Computed values

We ran HSE on the (110) surface of In2ZnPd8 [C2/m, no. 12] (t_film = 7.8 Å) and found that its calculated band gap is 0.0 eV. When the neutral Hf_Rh defect in GaRh2Hf [P4/mmm, no. 123] (calculated in a cell of 32 atoms) is calculated with HSE12s, the density of states within about 0.4 eV of the Fermi energy is 0.342 states/eV per atom. When tin sesquiselenide [R-3m, no. 166] is calculated with rVV10, the density of states within about 0.2 eV of the Fermi energy is 0.472 states/eV per atom, the G_VRH is 7.19 GPa, the VRH-averaged elastic modulus E is 20.38 GPa, the elastic tensor component C11 is 69.66 GPa, the elastic tensor component C12 is 34.50 GPa and the elastic tensor component C13 is 31.55 GPa. We ran GGA-PBEsol on the Cd_Au defect (site 1 of 3) in AlAu3Y4 [Pmm2, no. 25] (1 in every 12 substituted) and found that its density of states within about 0.4 eV of the Fermi energy is 0.850 states/eV per atom. We ran r²SCAN on Ga substituting for Al in Ba2WAlO6 [Fm-3m] (1 in 4) and found that its density of states within about 0.4 eV of the Fermi energy is 0.475 states/eV per atom. We ran r²SCAN+D3(BJ) on Cu2HfBr6 [R-3] and found that its a is 6.678 Å and its c lattice constant is 18.45 Å. When Ni2Co2Fe [Cm, no. 8] is calculated with EAM (force field), the volume is 11 Å³ per atom. When a sheet of MoVS3Se [Pm] (2 layers) is calculated with HISS, the calculated band gap is 0.0 eV. We ran HSE on Ru2WTi3 [P4/mmm, no. 123] and found that its calculated band gap is 0.0 eV. When the Te_Se defect in Tl2Pd3Se2 [R-3m, no. 166] (1 in every 8 substituted) is calculated with DFT-LDA (remark: doubtful: it includes the strain energy of another functional's geometry), the substitutional energy is 0.3 eV. When the (10-10) surface of Hf2As [P-62m, no. 189] (t_film = 12.5 Å) is calculated with r²SCAN, the density of states within about 0.2 eV of the Fermi energy is 0.616 states/eV per atom. When the Se_Te defect (site 1 of 2) in InSbTe2 [R3m, no. 160] (1 in every 14 substituted) is calculated with r²SCAN, the calculated E_gap (HOMO-LUMO) is 0.134 eV.